First-principles data

compound; space group; system; method; result
Ru3O4; Fd-3m; -; r2SCAN meta-GGA; "density 7.58 g/cm^3; formation energy with respect to competing phases 434 meV per atom; cohesive energy 4.91 eV/atom; electronic density of states at the Fermi level N(EF) 0.70 per eV per atom"
Bi2FePdO6; Pc; -; r²SCAN+U+rVV10; "density 8.88 g/cm^3; formation energy with respect to competing phases 75 meV per atom; electronic density of states at the Fermi level N(EF) 0.14 per eV per atom"
FeBaTe3; P1; -; r2SCAN meta-GGA; "density 5.28 g/cm^3; formation energy with respect to competing phases 77 meV per atom; cohesive energy 3.54 eV/atom; electronic density of states at the Fermi level N(EF) 0.20 per eV per atom"
LaKSi; P4/nmm; -; r2SCAN meta-GGA; "density 2.92 g/cm^3; formation energy with respect to competing phases 280 meV per atom; cohesive energy 3.41 eV/atom; electronic density of states at the Fermi level N(EF) 0.28 per eV per atom"
RhFe3La2Ge4; P-4m2; -; r2SCAN meta-GGA; "density 7.53 g/cm^3; formation energy with respect to competing phases 57 meV per atom; cohesive energy 4.84 eV/atom; electronic density of states at the Fermi level N(EF) 0.43 per eV per atom"
Zr2InSiN5; P63/mmc; -; r2SCAN meta-GGA; "density 6.27 g/cm^3; formation energy with respect to competing phases 311 meV per atom; cohesive energy 5.69 eV/atom"
Mo2La2Te5; P4/mmm; -; r²SCAN+rVV10; "density 6.80 g/cm^3; formation energy with respect to competing phases 242 meV per atom; cohesive energy 4.58 eV/atom; electronic density of states at the Fermi level N(EF) 0.08 per eV per atom"
InHfPSe6; P21/m; no spin; r²SCAN+rVV10; "density 5.49 g/cm^3; cohesive energy 3.95 eV/atom"